Calculated properties

ScAl₇N₈ (Cm), argon interstitial (Arᵢ), alloy with an ordered atomic arrangement by DFT (r2SCAN) → d_min(Ar–N), q = +1 2.10 Å, d_min(Ar–Al), q = 0 2.16 Å
aqueous cleavage of the Si-O bond of Si(OSiH3)2(O⁻)-OSiH3 (a cluster model of SiO2 in an alkali) by acid hydrolysis with H3O⁺, 3 additional explicit H₂O, etchant at 1 mol L⁻¹, associative reaction path by ωB97M-V/C-PCM//B3LYP-D4 (remark: this method missed its lab check; the change with temperature is unreliable) → base-10 logarithm of the per-bond Eyring rate in s⁻¹ at 80 °C and an etchant concentration of 1 mol L⁻¹ 2.1, base-10 logarithm of the per-bond Eyring rate in s⁻¹ at 160 °C and an etchant concentration of 1 mol L⁻¹ 3.7
C segregated at the Σ5 (210)[001] symmetric tilt grain boundary in fcc Ag, 1 solute atom per 0.75 nm² by RPBE (remark: the same calculation in r2SCAN missed its lab check) → min E_seg vs. interstitial solute in bulk Ag (E_seg < 0: segregation favored) -0.20 eV
Au at the [1̄11] Σ13 (431) symmetric tilt grain boundary in bcc Mo, lowest-energy site, one solute atom per 1.01 nm² by DFT (r2SCAN) → shortest Au-Mo distance from the solute 2.57 Å, net Bader charge of the Au solute -1.30 e, Voronoi cell volume of the Au solute 16.4 Å³
a-InGaZnO₄ (cooling rate 270 K/ps), O atom (neighbours Zn at 1.90 Å (which has 4 O), Zn at 1.95 Å (4 O), In at 2.09 Å (5 O), Zn at 2.09 Å (5 O); 3.29 Å from the defect) at an O vacancy (charge 0; the missing O was bonded to 1 In, 1 Ga and 1 Zn; nearest metals Ga at 1.6 Å, In at 2.4 Å, Zn at 2.5 Å, Zn at 2.8 Å and In at 3.0 Å), smeared by 1 eV, energy axis anchored to the peak position measured for ZnO by r²SCAN with half a core hole (remark: such values missed their lab check; a learned potential made the glass; it may ionize in a larger cell) → O K-edge XANES onset energy at σ = 0.25 Mb 531.40 eV, absorption-weighted mean photon energy ⟨E⟩ at the O K edge from 528 to 548 eV 539.20 eV, O K-edge NEXAFS peak position (1st of 4) 534.2 eV, O K-edge NEXAFS peak energy (2nd peak out of 4) 535.9 eV, energy of the 3rd of 4 peaks in the O K-edge XAS spectrum 539.8 eV, O K-edge XAS peak position (4th of 4 peaks) 545.0 eV
bare Ir(111), ordered monolayer of the carboxylic acid C7H6O2 (R-COOH → RCOO* + ½ H2, R = phenyl), 5.24 molecules per nm², 2 per cell by r²SCAN+rVV10 on rev-vdW-DF2 geometries (remark: not checked against measurements) → work function Φ of the uncoated substrate 5.65 eV
β-Si₃N₄ (0001) surface without adsorbates, Ta atom (bonded to 5 Cl, and to N of the surface) of intact adsorbed TaCl5, 0.67 nm⁻² coverage by r²SCAN ΔSCF on r²SCAN+rVV10 geometries (remark: not checked against measurements; the surface is metastable, as it has a lower form; partly dissociated, with a bond stretched by over 18%; less sure, as electrons probably drifted into a level that the hole pulls down; less sure for a transition metal in a compound) → Ta 4f7/2 CLS relative to Ta coordinated to 5 Cl in an isolated TaCl₅ molecule -1.58 eV, final-state term of ΔBE(Ta 4f7/2) vs. gas-phase TaCl₅ (reference Ta bonded to 5 Cl) -2.11 eV
monoclinic ZrO2 (P21/c), Mn on Zr's site, net spin 1 μB at charge +2 and 2 μB at charge +1 by DD-r²SCAN (remark: the spin is unsure; may be a broken-symmetry spin state; the host also self-traps holes; such values missed their lab check) → vertical photoionisation energy for hole release from charge state +2 1.96 eV
amorphous ternary oxide containing gallium and zinc in a mole ratio of 1 to 1, Zn atom (with a share of the trapped electrons; neighbours O at 1.96, 2.01 and 2.21 Å; nearest metal Ga at 2.38 Å; 1.82 Å from the defect) at an O vacancy with one H 4.0 Å away (charge -1; as H on metal; the missing O was bonded to 2 Ga and 2 Zn; the metals nearest to the vacant site are Ga at 1.3 Å, Zn at 1.8 Å, Zn at 2.1 Å, Zn at 3.2 Å and Zn at 3.4 Å) by HSE06 ΔSCF on r²SCAN geometries (remark: not checked against measurements; a learned potential made the glass; metals trap two of the electrons; without the cell's charged background, about 0.2 eV higher per unit of positive charge) → Zn 2p core-level shift (CLS) from the mean Zn binding energy in the pristine film -0.55 eV
HfZrO₄ (Pc), tungsten–gallium defect pair (W_Hf–Ga_Hf), polar orthorhombic phase, Hf and Zr in alternate (001) planes, charge 0, spin 1/2, about C1 symmetry, nucleus: Zr with 7 O at 2.06 to 2.27 Å, 3.39 Å from the atom with the most spin by DD-PBE0 on HSE06 geometries → N↑ − N↓ in the atom's Voronoi cell 0.007 electrons
amorphous Ga-Zn oxide (Ga:Zn = 1:5), Ga atom (bonded to 4 O; 3.88 Å from the defect) at interstitial H (charge -1; as a hydroxyl; nearest metals Zn at 2.5 Å, Zn at 2.5 Å, Zn at 3.3 Å, Zn at 3.4 Å and Zn at 3.6 Å) by HSE06 on r²SCAN geometries (remark: such values missed their lab check; a learned potential made the glass; it may ionize in a larger cell; metals trap two of the electrons, and in HSE06 such forms are almost never as stable as charge +1; the sign means little, as η is near 1) → ⁷¹Ga quadrupole coupling C_Q (eQV_zz/h) -13.3 MHz
monolayer of WSe2, one impact of a neutral 25 eV Xe atom, incident along the normal, aimed at a point 0.1 Å from the highest W atom, on a line that passes 1.84 Å from Se at the top and 1.87 Å from Se at the top, slab at 0 K by r²SCAN molecular dynamics (remark: one trajectory, not a mean) → E_kin of the remaining atoms at the final time step (360 fs) 6.38 eV, potential-energy increase ΔEp in the final frame, at 360 fs 13.31 eV, dissipated energy E_diss from damping that mimics the surrounding solid (end of run, 360 fs) 1.39 eV
bare Ru(0001), band of the rock of CH3 bonded to three Ru (2 modes per cell) at the reacting site after the step NMe2* → NMe* + CH3* (earlier: NMe2 is adsorbed alone), 1.0 nm² cell by r²SCAN+rVV10 (remark: such values missed their lab check in r2SCAN+rVV10; the product may have lower forms) → ν̃_harm of the band's lowest-wavenumber component 453 cm⁻¹, harmonic vibrational frequency of the band's highest mode 478 cm⁻¹
intermediate of water-driven cleavage of the Al-Sb linkage of the AlSb cluster model AlCl₂(H₂O)-SbH₂ in the aqueous phase, 3 further explicit waters, in pure water, hydrolysis; at this point: with the bond broken and no new group other than water on the metal by B3LYP-D4/C-PCM → Al(central)–Sb(leaving) bond length 4.490 Å
anatase TiO₂ (I4₁/amd), substitutional chromium on the titanium site (Cr_Ti), overall spin moment 2 μB when the defect charge is 0, 3 μB when it is -1 by DD-r²SCAN + one-dimensional multiphonon theory with HSE06 coupling (remark: the carrier changes its orbital on the way; other routes probably dominate; such values missed their lab check badly, and real capture can be far faster) → direct multiphonon electron capture cross-section at 300 K, charge state 0 5.3e-21 cm²
Ga₂O₃ (amorphous), O atom (bonded to 3 Ga at 1.89 to 1.90 Å), pristine, quenched model 7 by LAK on r²SCAN geometries (remark: such values missed their lab check; a learned potential made the glass) → ¹⁷O quadrupole coupling constant (C_Q) 5.36 MHz
a-In–Ga–Zn–O with cation ratio In:Ga:Zn = 1:3:6, O atom (neighbours Ga at 1.85 Å (which has 4 O), Zn at 1.97 Å (3 O), Zn at 2.04 Å (5 O), Zn at 2.21 Å (4 O); 2.92 Å from the defect) at an O vacancy (charge 0; the missing O was bonded to 1 Ga and 3 Zn; nearest metals Ga at 1.6 Å, Zn at 1.6 Å, Zn at 2.1 Å, Zn at 2.4 Å and Ga at 3.4 Å) by r²SCAN ΔSCF (remark: not checked against measurements; a learned potential made the glass) → O 1s core-level shift (CLS) from the mean O binding energy in the pristine film 0.04 eV
clean GaP(110), etch step HBr(g) → Br (on 1 Ga) + H (on 1 P) (HBr splitting its H-Br bond, starting over Ga and P), 1.25 nm² supercell by ωB97M-V//r²SCAN+rVV10 (remark: not checked against measurements) → adsorption energy of the reactant in the initial state, negative when bound -0.44 eV, energy change from the separated reactants to the product -1.51 eV, reaction energy of the same dissociation from separated reactants to the lowest-energy product found (bonding may differ from the equation) -1.74 eV
regular C-C bond near the SiO₂/4H-SiC interface (polar faces, model 4), 1.1 Å into the 4H-SiC from interface 1, the Si face, (0001), of 4H-SiC against SiO2, at a site bonded to 1 C + 3 Si by hybrid DFT (HSE06) (remark: one site in one model) → shortest distance across the site, C-C (charge state 0) 1.64 Å
diffusion of the pair of substitutional Ti and a vacancy on Ni sites in bulk CsCl-type NiAl by DFT (r2SCAN) (remark: not checked against measurements) → activation barrier for migration 2.87 eV
individual Mn adatom at the Au(111) B-step with triangular microfacets by r²SCAN+rVV10 (remark: this method missed its lab check on metal adatoms; the adatom is metastable, as it's lower once it enters or rearranges the surface) → E_ads at the step foot (vs. free atom, negative = bound) -3.712 eV
the reaction C6H6* → CHCHCHCHCHCH* on Pt(111) by optB88-vdW//rev-vdW-DF2 (remark: the same calculation in rev-vdW-DF2 missed its lab check) → forward activation barrier from the adsorbed reactant 1.90 eV, transition-state energy relative to the gas-phase reactant 0.07 eV
NbN (P6̄m2), vacancy-mediated yttrium diffusion, substitutional on the Nb site, paired with a Nb vacancy, chemical potentials limited by the elemental phases or spontaneous vacancy formation, competing compounds neglected by RPBE on r²SCAN geometries (remark: the same calculation in r2SCAN missed its lab check; diffusion in real samples may be far faster) → activation energy for diffusion including vacancy formation in the niobium-rich limit 5.29 eV, activation energy for diffusion including vacancy formation in the nitrogen-rich limit 3.38 eV
aqueous conversion of [Fe(C8H4O4)(H2O)4]⁺ (octahedral, sextet, ligand bound by 2 carboxyl O) to [Fe(C8H5O4)(OH)(H2O)3]⁺ (octahedral, sextet, ligand bound by 2 carboxyl O, protonated at carboxyl O), balanced by liquid water; ligand, in any protonation state: phthalate by PBE0-D3(BJ)/SMD//B3LYP-D4 with no outer waters (remark: not checked against measurements) → standard Gibbs energy change (ΔG°, 25 °C) 13.4 kJ/mol
ZrC (Fm-3m), dissolved Sn, rich limits set by the pure elements or spontaneous vacancies, ignoring other compounds by optB86b-vdW on r²SCAN geometries (remark: not checked against measurements) → equilibrium interstitial diffusion activation energy Q in the Zr-rich limit, measured from its lowest-energy site 7.74 eV, equilibrium interstitial diffusion activation energy Q in the C-rich limit, measured from its lowest-energy site 8.29 eV
O₂ on an otherwise clean Re(0001) surface, associative (non-dissociative) adsorption at 0.95 nm⁻² by rev-vdW-DF2 (remark: the same calculation in r2SCAN+rVV10 missed its lab check; at best metastable, as a reacted form is lower in r2SCAN+rVV10) → binding energy to the surface (negative if bound) -1.19 eV
gallium vacancy near the heterointerface of pseudomorphic Al₀.₂₅Ga₀.₇₅N grown on GaN(0001), 1.6 Å into the Al0.25Ga0.75N from interface 1, the Ga face, (0001), of GaN against Al0.25Ga0.75N, at a site bonded to 4 N, Fermi level at the VBM of GaN, against α-Ga by hybrid DFT (HSE06) (remark: one site in one model; the defect moves or rebonds away from this site; a hybrid's energy for a metal is a doubtful reference; not checked against measurements) → formation energy for a defect charge of +4 5.29 eV, formation energy for a defect charge of +3 5.28 eV, formation energy for a defect charge of +2 6.28 eV
Al(CH3CH(CH2)CH3)I2 adsorbed on Al/Cu-terminated θ-CuAl2(101) by optB88-vdW//rev-vdW-DF2 (remark: the same calculation in rev-vdW-DF2 missed its lab check; some starts fell apart, so it may be short-lived) → ΔE_ads (negative for stable adsorption) -1.99 eV, formation energy w.r.t. Al(s) + CH₄(g) + HI(g) + H₂(g) -1.61 eV
gaseous SiH(OEt)3, name: triethoxysilane by binary-encounter-Bethe (BEB) theory on G0W0 levels//ωB97X-D3(BJ) (remark: not checked against measurements) → electron energy at which the ionization cross section peaks 79 eV
AbbA BccB bilayer of GaSe-type In₂SeTe with an Se/Se interface, atomic planes Te-In-In-Se-Se-In-In-Te from the bottom, stacking listed bottom to top, anions in uppercase by r²SCAN+rVV10 (remark: not checked against measurements) → VB maximum position w.r.t. the vacuum above the slab (at 0.12 of the Γ→K segment) -5.447 eV, layer 1 contribution to the VBM (layers counted from the bottom) 53 %, layer 2 contribution to the VBM (layers counted from the bottom) 47 %, E_CBM at Γ w.r.t. the vacuum above the top surface -4.202 eV, fraction of the CBM probability density in layer 1 from the bottom 45 %, fraction of the CBM probability density in layer 2 from the bottom 55 %
polar orthorhombic (Pca21) ZrO₂ with Pr on 6.25% of the cation sites and compensating vacancies on 1.56% of the O sites, unstressed, one Zr₃₀Pr₂O₆₃ SQS, uniform polarization inversion, SA-type oxygen displacement across the cation planes, Pbcm structure on the path by r²SCAN+rVV10 (remark: not checked against measurements) → ferroelectric switching barrier 124.1 meV per formula unit, energy difference between the reversed and initial states at fixed dopant positions 4.6 meV per formula unit, half the switched polarization along c 65.4 μC/cm²
Ni2Si (Pnma), interstitial Sb by DFT (r2SCAN) (remark: not checked against measurements; it pushes an atom of Si off its site) → dissolution energy of Sb, referenced to bulk Sb 5.65 eV